First-principles data

Within r²SCAN, tetragonal CuGa4Pd3Sr2 [#115] is found to have a shear elastic modulus of 19.4 GPa, a Young's modulus of 53.9 GPa, a Poisson's ratio σ of 0.39, a ρ of 7.04 g cm⁻³, a bulk modulus B of 83.4 GPa and a universal elastic anisotropy (A_U) of 1.1.

hexagonal AlNiTi [#189] was studied in r²SCAN, where its shear elastic modulus equals 77.0 GPa, its Young's modulus equals 199 GPa, its Poisson's ratio σ equals 0.29, its ρ equals 5.33 g cm⁻³, its bulk modulus B equals 156 GPa and its universal elastic anisotropy (A_U) equals 1.5.

full-Heusler AlFe2Ta was studied in r²SCAN, where its shear elastic modulus equals 162 GPa, its Young's modulus equals 397 GPa, its Poisson's ratio σ equals 0.22, its ρ equals 10.5 g cm⁻³, its bulk modulus B equals 239 GPa and its universal elastic anisotropy (A_U) equals 0.00.

YSc2PtGa3Ge2 [Amm2] was studied in r²SCAN, where its shear elastic modulus equals 44.3 GPa, its Young's modulus equals 116 GPa, its Poisson's ratio σ equals 0.30, its ρ equals 7.35 g cm⁻³, its bulk modulus B equals 97.4 GPa and its universal elastic anisotropy (A_U) equals 1.4.

Within r²SCAN, Heusler Cu2InLu is found to have a shear elastic modulus of 47.5 GPa, a Young's modulus of 123 GPa, a Poisson's ratio σ of 0.30, a ρ of 10.1 g cm⁻³, a bulk modulus B of 102 GPa and a universal elastic anisotropy (A_U) of 0.62.

Within r²SCAN, tetragonal BaMgSr2 [#139] is found to have a shear elastic modulus of 8.9 GPa, a Young's modulus of 21.9 GPa, a Poisson's ratio σ of 0.23, a ρ of 2.84 g cm⁻³, a bulk modulus B of 13.4 GPa and a universal elastic anisotropy (A_U) of 0.79.

Within r²SCAN, orthorhombic AgBa [#63] is found to have a shear elastic modulus of 10.9 GPa, a Young's modulus of 28.3 GPa, a Poisson's ratio σ of 0.29, a ρ of 5.59 g cm⁻³, a bulk modulus B of 22.7 GPa and a universal elastic anisotropy (A_U) of 0.33. As measured, AgBa (FeB type, Pnma) has a density of 5.68 g/cm³ (X-ray diffraction).

Within r²SCAN, cubic Al12Nb [#204] is found to have a shear elastic modulus of 27.2 GPa, a Young's modulus of 73.6 GPa, a Poisson's ratio σ of 0.35, a ρ of 3.12 g cm⁻³, a bulk modulus B of 82.3 GPa and a universal elastic anisotropy (A_U) of 0.28.

Within r²SCAN, Sc8PSe3S3 [R-3m] is found to have a shear elastic modulus of 54.4 GPa, a Young's modulus of 135 GPa, a Poisson's ratio σ of 0.24, a ρ of 4.03 g cm⁻³, a bulk modulus B of 86.1 GPa and a universal elastic anisotropy (A_U) of 0.49.

Within r²SCAN, monoclinic CuGe2La2 [#12] is found to have a shear elastic modulus of 44.3 GPa, a Young's modulus of 110 GPa, a Poisson's ratio σ of 0.24, a ρ of 6.76 g cm⁻³, a bulk modulus B of 69.8 GPa and a universal elastic anisotropy (A_U) of 0.31.

Within r²SCAN+rVV10, BaCuSbSe3 [P21/m] is found to have a shear elastic modulus of 25.7 GPa, a Young's modulus of 65.2 GPa, a Poisson's ratio σ of 0.27, a ρ of 5.76 g cm⁻³, a bulk modulus B of 46.0 GPa and a universal elastic anisotropy (A_U) of 0.64.

orthorhombic NiO8RuSr4 [#65] was studied in r²SCAN+U, where its shear elastic modulus equals 64.6 GPa, its Young's modulus equals 166 GPa, its Poisson's ratio σ equals 0.28, its ρ equals 5.63 g cm⁻³, its bulk modulus B equals 127 GPa and its universal elastic anisotropy (A_U) equals 0.12.

Within r²SCAN, Cu3AsSe3S [Cm] is found to have a shear elastic modulus of 28.3 GPa, a Young's modulus of 75.0 GPa, a Poisson's ratio σ of 0.32, a ρ of 5.40 g cm⁻³, a bulk modulus B of 71.1 GPa and a universal elastic anisotropy (A_U) of 0.76.

Within r²SCAN, tetragonal AgHfPd6 [#123] is found to have a shear elastic modulus of 54.0 GPa, a Young's modulus of 147 GPa, a Poisson's ratio σ of 0.36, a ρ of 12.2 g cm⁻³, a bulk modulus B of 170 GPa and a universal elastic anisotropy (A_U) of 1.8.

Within r²SCAN, tetragonal HfMn5Ta4 [#123] is found to have a shear elastic modulus of 116 GPa, a Young's modulus of 299 GPa, a Poisson's ratio σ of 0.29, a ρ of 13.6 g cm⁻³, a bulk modulus B of 235 GPa and a universal elastic anisotropy (A_U) of 0.54.

Within r²SCAN, rhombohedral Al3Ge3Y [#148] is found to have a shear elastic modulus of 43.8 GPa, a Young's modulus of 108 GPa, a Poisson's ratio σ of 0.23, a ρ of 4.20 g cm⁻³, a bulk modulus B of 66.0 GPa and a universal elastic anisotropy (A_U) of 0.24.

Within r²SCAN+rVV10, Ta2SiTe4 [P21/c] is found to have a shear elastic modulus of 28.6 GPa, a Young's modulus of 69.8 GPa, a Poisson's ratio σ of 0.22, a ρ of 8.30 g cm⁻³, a bulk modulus B of 30.8 GPa and a universal elastic anisotropy (A_U) of 5.8.

CePtSn [Pnma] was studied in r²SCAN, where its shear elastic modulus equals 39.2 GPa, its Young's modulus equals 104 GPa, its Poisson's ratio σ equals 0.33, its ρ equals 10.8 g cm⁻³, its bulk modulus B equals 98.8 GPa and its universal elastic anisotropy (A_U) equals 0.22.

monoclinic AuSc2Si2 [#12] was studied in r²SCAN, where its shear elastic modulus equals 62.3 GPa, its Young's modulus equals 159 GPa, its Poisson's ratio σ equals 0.28, its ρ equals 6.41 g cm⁻³, its bulk modulus B equals 118 GPa and its universal elastic anisotropy (A_U) equals 0.10.

Within r²SCAN+U, cubic F6TiV [#225] is found to have a shear elastic modulus of 42.8 GPa, a Young's modulus of 111 GPa, a Poisson's ratio σ of 0.30, a ρ of 2.95 g cm⁻³, a bulk modulus B of 92.3 GPa and a universal elastic anisotropy (A_U) of 5.0.

RbLi2F3 [I4/mmm] was studied in r²SCAN, where its shear elastic modulus equals 23.4 GPa, its Young's modulus equals 61.1 GPa, its Poisson's ratio σ equals 0.31, its ρ equals 3.57 g cm⁻³, its bulk modulus B equals 51.4 GPa and its universal elastic anisotropy (A_U) equals 7.0.

rhombohedral Bi6InMg8 [#148] was studied in r²SCAN+rVV10, where its shear elastic modulus equals 16.1 GPa, its Young's modulus equals 42.7 GPa, its Poisson's ratio σ equals 0.32, its ρ equals 6.13 g cm⁻³, its bulk modulus B equals 40.5 GPa and its universal elastic anisotropy (A_U) equals 0.28.

orthorhombic La2Ni3Si [#69] was studied in r²SCAN, where its shear elastic modulus equals 20.3 GPa, its Young's modulus equals 56.8 GPa, its Poisson's ratio σ equals 0.40, its ρ equals 6.74 g cm⁻³, its bulk modulus B equals 91.9 GPa and its universal elastic anisotropy (A_U) equals 1.2.

hexagonal ordered W0.75Mo0.25Te1.5Se0.5 [#187] was studied in r²SCAN+rVV10, where its shear elastic modulus equals 33.3 GPa, its Young's modulus equals 79.3 GPa, its Poisson's ratio σ equals 0.19, its ρ equals 8.94 g cm⁻³, its bulk modulus B equals 35.3 GPa and its universal elastic anisotropy (A_U) equals 2.5.

Within r²SCAN, SnB4O7 [Pmn21] is found to have a shear elastic modulus of 126 GPa, a Young's modulus of 293 GPa, a Poisson's ratio σ of 0.17, a ρ of 4.44 g cm⁻³, a bulk modulus B of 146 GPa and a universal elastic anisotropy (A_U) of 0.08. In experiments on SnB4O7 (Pmn21), the density is 4.44 g/cm³ (β, calculated from X-ray cell).

Within r²SCAN, orthorhombic BRhW [#63] is found to have a shear elastic modulus of 139 GPa, a Young's modulus of 364 GPa, a Poisson's ratio σ of 0.31, a ρ of 14.2 g cm⁻³, a bulk modulus B of 314 GPa and a universal elastic anisotropy (A_U) of 1.6.

Within r²SCAN+rVV10, monoclinic BeBr4Tl2 [#11] is found to have a shear elastic modulus of 7.3 GPa, a Young's modulus of 19.3 GPa, a Poisson's ratio σ of 0.33, a ρ of 5.89 g cm⁻³, a bulk modulus B of 18.3 GPa and a universal elastic anisotropy (A_U) of 2.6.

Within r²SCAN, Sr3Ca2Mg [Cmmm] is found to have a shear elastic modulus of 6.8 GPa, a Young's modulus of 17.8 GPa, a Poisson's ratio σ of 0.31, a ρ of 2.24 g cm⁻³, a bulk modulus B of 15.7 GPa and a universal elastic anisotropy (A_U) of 6.3.

cubic Cl8CoLi6 [#225] was studied in r²SCAN+U, where its shear elastic modulus equals 20.3 GPa, its Young's modulus equals 49.9 GPa, its Poisson's ratio σ equals 0.23, its ρ equals 2.38 g cm⁻³, its bulk modulus B equals 30.9 GPa and its universal elastic anisotropy (A_U) equals 0.13.

inverse Heusler CoFe2Ga was studied in r²SCAN, where its shear elastic modulus equals 58.1 GPa, its Young's modulus equals 157 GPa, its Poisson's ratio σ equals 0.35, its ρ equals 8.49 g cm⁻³, its bulk modulus B equals 173 GPa and its universal elastic anisotropy (A_U) equals 7.3.

Within r²SCAN, monoclinic lanthanum dititanate [#12] is found to have a shear elastic modulus of 25.6 GPa, a Young's modulus of 70.3 GPa, a Poisson's ratio σ of 0.37, a ρ of 4.44 g cm⁻³, a bulk modulus B of 81.4 GPa and a universal elastic anisotropy (A_U) of 4.6. When La2Ti2O7 (monoclinic layered perovskite, P21) is measured, the density is 5.78 g/cm³ (theoretical density from unit cell).

Within r²SCAN+rVV10, monoclinic Ba6Se5 [#12] is found to have a shear elastic modulus of 18.9 GPa, a Young's modulus of 47.4 GPa, a Poisson's ratio σ of 0.25, a ρ of 4.73 g cm⁻³, a bulk modulus B of 32.0 GPa and a universal elastic anisotropy (A_U) of 1.0.